r²SCAN+U predicts that KCrF$_{6}$ (space group No. 148) has an E$_{f}$ of -2.6 eV per atom. r2SCAN predicts that the NaPb$_{2}$S$_{3}$(010) surface (space group No. 71) has a specific surface energy of 0.3 J m⁻². the Bethe-Salpeter equation (on r²SCAN's bands) gives orthorhombic LaScO3 (space group Pnma) a BSE-calculated electron–hole binding energy of the lowest-lying spin-singlet exciton of 0.511 eV, a splitting between the lowest singlet and the lowest bright exciton of 5 meV, an energy of the first non-dark singlet exciton relative to the lowest singlet of 5 meV, a total oscillator strength f$_{tot}$ of the first bright exciton of 0.36 per nm³, an oscillator strength f of the lowest-energy bright exciton, maximized over light polarization of 1.1 per nm³ and a ΔE$_{ST}$ of 34.0 meV. r²SCAN+rVV10 gives chalcopyrite magnesium silicon arsenide a magnetization M of 0.0 μ_B/atom. r2SCAN gives TiIrGe (space group No. 46) a ρ of 11.47 g/cc, an energy relative to competing phases of 7 meV/atom, an E$_{coh}$ per atom of 6.00 eV per atom and an electronic density of states at the Fermi level N(E$_{F}$) of 0.67 per eV per atom. r²SCAN+rVV10 predicts that CaSb$_{2}$Te$_{4}$ (space group No. 2) has a B$_{0}$ of 28 GPa. r2SCAN gives TiNiCu (space group No. 107) an E$_{f}$ of -0.3 eV per atom. r2SCAN predicts that FeGa$_{2}$Se$_{4}$ (space group No. 111) has a magnetization M of 0.0 μ_B/atom. HSE06+D3 gives KBC$_{2}$NH$_{9}$ (space group No. 14) a theoretical band gap of 5.0 eV. revTPSS gives Zr$_{2}$FeCo$_{3}$ (space group No. 166) a largest site-resolved magnetic moment of 2.00 μB, a μ$_{0M}$ of 0.45 T, an absolute spin polarisation at the Fermi level of 30 % and an energy by which FM order is favored over the best competing order of 9 meV per magnetic atom. r2SCAN gives the (30-1) surface of Cd2Ge2AsP3 (space group C2) a specific surface energy of 0.7 J m⁻². r²SCAN+rVV10 gives Na3AlTe3 (space group P21/c) a theoretical band gap of 2.5 eV. r2SCAN gives BiSc(BO$_{3}$)$_{2}$ (space group No. 148) a magnetization M of 0.0 μ_B/atom. r2SCAN predicts that ordered Zr$_{1.5}$Ti$_{0.5}$Cu (space group No. 99) has a cell volume per atom of 18 Å³/atom. r2SCAN gives ZrMoN (space group No. 129) a B$_{0}$ of 257 GPa. r2SCAN predicts that the beta-K2SO4-type caesium selenate(001) surface has a specific surface energy of 0.2 J m⁻².